First-principles data

Crystal & System & Theory & Remark & Result \\
\hline
P-doped silica glass (PSG, atomic P/Si = 1/8, Si$_{32}$P$_{4}$O$_{74}$ supercell) & reaction P-O + H2O → P-OH + H-O of one molecule with one P-O bond, lowest-lying among such bonds considered & rev-vdW-DF2 on r2SCAN+rVV10 geometries & barely checked against measurements; the glass is a bond-switching model; probably about 0.2 eV too low, to judge by coupled cluster on molecules; a higher saddle may lie on the way; the H passes by way of another atom & relative TS energy ΔE$_{TS}$ (w.r.t. the gas-phase reactant and guest-free glass) 0.74 eV \\
amorphous HfO2 with 6.7 OH per nm² & reaction O-H* + Hf(MeCp)2Me2 → O-Hf(MeCp)Me2* + MeCpH (Hf(MeCp)2Me2 = dimethylbis(methylcyclopentadienyl)hafnium) at a full inhibitor layer of (dimethylamino)trimethylsilane (bound by SiMe3(NMe2) + H* → SiC3H9* + C2H7N; 2.5 per nm²), 1.19 nm² cell & r2SCAN+rVV10 & not checked against measurements; from a constrained structure, not a true saddle; one patch of a glass that a learned potential made & transition-state energy relative to the separated reactants 3.08 eV; energy barrier with respect to the adsorbed state 3.82 eV; E$_{TS}$(inhibited) − E$_{TS}$(uninhibited), each at its best site 3.13 eV \\
bare Ru(0001) & reaction [C2H5O]* + Hf(NMe2)4 → NMe2* + [C2H5O]Hf(NMe2)3 (Hf(NMe2)4 = tetrakis(dimethylamido)hafnium) at a full inhibitor layer of ethanol (bound by EtOH → C2H5O* + ½ H2; 5.7 per nm²), less one molecule per cell,, 1.57 nm² cell & rev-vdW-DF2//r2SCAN+rVV10 & not checked against measurements; from a constrained structure, not a true saddle; the top may be a constrained point on the way into the layer & transition-state energy relative to the separated reactants 0.98 eV \\
OH-terminated amorphous SiO$_{2}$ (4.1 OH nm⁻²) & reaction O-H* + Hf(NMe2)4 → O-Hf(NMe2)3* + HNMe2 (Hf(NMe2)4 = tetrakis(dimethylamido)hafnium) at a full inhibitor layer of acetic acid (bound by AcOH + OH* → C2H3O2* + H2O; 3.4 per nm²), less one molecule per cell,, simulation cell cross-section 1.45 nm² & r2SCAN+rVV10 & not checked against measurements; from a constrained structure, not a true saddle; one patch of a glass that a learned potential made; the slab has a lower form & transition-state energy relative to the separated reactants -0.89 eV; energy barrier with respect to the adsorbed state 0.12 eV \\
OH-terminated amorphous InGaZnO$_{4}$ (6.9 OH nm⁻²) & reaction O-H* + Hf(NMe2)4 → O-Hf(NMe2)3* + HNMe2 (Hf(NMe2)4 = tetrakis(dimethylamido)hafnium) at a full inhibitor layer of aniline (bound by aniline + OH* → C6H6N* + H2O; 4.3 per nm²), simulation cell cross-section 1.16 nm² & optB88-vdW//r2SCAN+rVV10 & not checked against measurements; a higher saddle may lie on the way; may be too low, as electrons probably enter the slab's coarsely sampled conduction band; one patch of a glass that a learned potential made; the slab has a lower form & transition-state energy relative to the separated reactants 2.62 eV; energy barrier with respect to the adsorbed state 3.69 eV; E$_{TS}$(inhibited) − E$_{TS}$(uninhibited), each at its best site 4.62 eV \\
bare C54-TiSi2(001) & reaction Hf(NMe2)4 → Hf(NMe2)3* + NMe2* (Hf(NMe2)4 = tetrakis(dimethylamido)hafnium) at a full inhibitor layer of 3-hexyne (bound by hexyne → C6H9* + H*; 2.6 per nm²), 1.57 nm² cell & r2SCAN+rVV10 & not checked against measurements; the slab has a lower form & transition-state energy relative to the separated reactants 1.88 eV; energy barrier with respect to the adsorbed state 2.56 eV; E$_{TS}$(inhibited) − E$_{TS}$(uninhibited), each at its best site 4.70 eV; reaction energy to the adsorbed products, relative to the separated reactants 1.56 eV \\
OH-terminated amorphous TiO$_{2}$ (4.1 OH nm⁻²) & reaction [C5H7O2]* + HfCl4 → Cl* + [C5H7O2]HfCl3* at a full inhibitor layer of acetylacetone (enol) (bound by Hacac + OH* → C5H7O2* + H2O; 2.0 per nm²), simulation cell cross-section 1.46 nm² & ωB97M-V//r2SCAN+rVV10 & not checked against measurements; a higher saddle may lie on the way; one patch of a glass that a learned potential made & transition-state energy relative to the separated reactants -0.87 eV; energy barrier with respect to the adsorbed state 1.24 eV \\
a-Si$_{2}$N$_{2}$O surface with 1.7 NH$_{2}$ nm⁻², 3.4 OH nm⁻² and 3.4 NH nm⁻² & reaction Hf(NMe2)4 → HfC8H24N4(H)* (in which the surface's O-H bond parts, with what it took from the surface in brackets; Hf(NMe2)4 = tetrakis(dimethylamido)hafnium), simulation cell cross-section 1.18 nm² & HSE06-D3(BJ)//r2SCAN+rVV10 & r2SCAN+rVV10 missed its lab check on barriers; from a constrained structure, not a true saddle; its edge-sharing tetrahedra may be unusually reactive; one patch of a glass that a learned potential made; the slab has a lower form & transition-state energy relative to the separated reactants -1.58 eV \\